Computed values

rock-salt KCl [Fm3̄m, #225], 8 GPa / HSE06 / calculated smallest direct gap: 7.442 eV [measured: KCl (Fm-3m) at ambient pressure: band gap = 8.7 eV]
GaS [P6₃mc, #186], under +1.12% shear between [11̄00] and [112̄0] / HSE06@PBE / calculated smallest direct gap: 2.508 eV [measured: unstrained GaS (phase not stated): smallest direct gap = 3.05 eV (single crystal, 77 K)]
Mg₃ScGaO₆ [R3m, #160] / PBEsol / electron effective mass: 0.47 m_e
SnSi₅C₆ [Cm, #8] / GFN1-xTB (tight binding) / calculated smallest direct gap: 2.886 eV
LaB2 [P6/mmm], +3% biaxial strain in the (11-20) plane, other dimensions held / PBEsol / calculated band gap: 0.00 eV
TiNbGe₂Si₂ [C2, #5] / revPBE / density of states within about 0.2 eV of the Fermi level: 0.278 states/eV per atom
CsAgO [Cmcm, #63] / rSCAN (remark: doubtful: it includes the strain energy of another functional's geometry) / formation energy: -0.83 eV/atom
Ti₄NbN₅ [C2/m, #12] / PBE / formation energy: -1.56 eV/atom
Zn₂PtGa [F4̄3m, #216] / PBE / volume: 15.1 Å³/atom
Mn₂PtPd₅ [P4/mmm, #123] / PET-OMat-S (machine-learned potential) / formation energy: -0.27 eV/atom
Bi₂Se₂Te, free-standing 2D crystal, biaxially strained in plane by -2% / HSE06@PBE / calculated band gap: 1.76 eV
BaCa2P2 [Cmc21] / PBE / volume: 29.5 Å³/atom